Computed values

compound & theory & remark & thermochemical threshold at 0 K [eV] \\
\hline
gas-phase dissociative electron attachment e⁻ + AsMe2(NEt2) → AsMe2⁻ + NEt2 & ωB97M-V//ωB97X-D3(BJ) & not checked against measurements & 1.72 \\
reaction TaCl$_{4}$(NiPr$_{2}$)(g) + e⁻ → TaCl$_{3}$(NiPr$_{2}$)⁺(g) + Cl(g) + 2e⁻ & PBE0-D3(BJ)//ωB97X-D3(BJ) & not checked against measurements & 9.82 \\